Crystal; Space group; Theory; Remark; Result
Th3As2N2; No. 12; r²SCAN shifted to the HSE06 gap; -; "index of refraction along b at a wavelength of 589 nm 3.63; 589 nm refractive index for polarization 46° off the c-axis 3.82; refractive index at 589 nm for light polarized at 14° to a 4.28"
SrLaAgTe3; No. 62; DFT-HSE06; -; computed energy gap 1.61 eV
Eu2BN2Br; No. 166; DFT-r2SCAN; -; "depth of the other spin channel's band edge below the valence band maximum 2.93 eV; fully spin-polarised energy range at the bottom of the conduction band 0.17 eV"
Cu3Zn2Al; Cmmm; DFT-r2SCAN; -; "interband part of Im ε(ω) at a photon energy of 0.5 eV 31; interband part of Im ε(ω) at a photon energy of 0.75 eV 12; interband part of Im ε(ω) at a photon energy of 1 eV 4.0; interband part of Im ε(ω) at a photon energy of 1.25 eV 2.0; interband part of Im ε(ω) at a photon energy of 1.5 eV 1.3; interband part of Im ε(ω) at a photon energy of 2 eV 12"
BaLaNiNbO6; No. 1; r²SCAN+U shifted to the HSE06 gap; -; "RI at 589 nm (vibration direction 25° from b) 2.21; refractive index at 589 nm for light polarized at 8° to a 2.22; 589 nm refractive index for polarization 29° off the c-axis 2.24"
Ba2AgRhO6; No. 87; DFT-r2SCAN; -; "number of 4d electrons per silver atom in filled states 9.3; centre of gravity of the occupied Ag 4d states with respect to the Fermi energy -3.63 eV; number of 5p electrons per barium atom in filled states 5.9; centre of gravity of the occupied Ba 5p states with respect to the Fermi energy -10.92 eV; number of 4d electrons per rhodium atom in filled states 6.5; centre of gravity of the occupied Rh 4d states with respect to the Fermi energy -4.80 eV"
CuAsTeO6; P-31c; DFT-r2SCAN; elastically unstable; density 5.92 g/cc
Mn5VCl12; C2/m; r²SCAN+U+rVV10; -; "mean Bader atomic volume of manganese 11.2 Å3; mean Bader atomic volume of vanadium 11.3 Å3; mean Bader atomic volume of chlorine 28.3 Å3"
SrCrAsO6; No. 149; r²SCAN+U; -; "m(Cr) 1.01 μ_B; m(O) -0.04 μ_B"
Yb2GeS4; No. 11; DFT-r2SCAN; -; "ΔE_hull 112 meV per atom; E_coh 4.31 eV per atom; density 5.81 g/cc; SOC-corrected formation energy -1.466 eV per atom"
Ba2GeSbSe5; No. 36; r²SCAN+rVV10; -; ΔHf -1.27 eV per atom
Ir4Zn5; No. 139; DFT-r2SCAN; -; average interband ε₂ between 800 and 2500 nm 27
Cu2GaAlO2(AsO4)2; No. 4; DFT-HSE06; -; computed smallest direct gap 4.41 eV
Na2AgPbCl8; P-1; r²SCAN+rVV10; -; net spin moment 0.00 μ_B/atom
NbAsO4; No. 2; DFT-r2SCAN; -; "C44 27.8 GPa; C55 36.2 GPa; C66 54.2 GPa; C14 7.0 GPa; C15 8.1 GPa; C16 3.8 GPa"
Ag7SiF12; R-3; DFT-r2SCAN; -; "principal component of the electric field gradient at the silicon site -0.20 ×10²¹ V/m²; silicon electric field gradient (EFG) asymmetry parameter 0.00"